| formula | space group | functional | result |
|---|---|---|---|
| tetragonal NiSmSb2 | P4/nmm, No. 129 | r2SCAN | formation enthalpy -0.79 eV atom⁻¹ |
| tetragonal VBO4 | I-4, No. 82 | HSE06 | volume 14.6 Å³/atom |
| orthorhombic CuLa3O2S3 | Pnma, No. 62 | r2SCAN | shear modulus of elasticity 45 GPa; Young's modulus E 116 GPa |
| Mg3ZnTe4 | Pmn21 | HSE06 | calculated Eg^dir 3.04 eV; calculated E_gap with SO coupling 2.74 eV |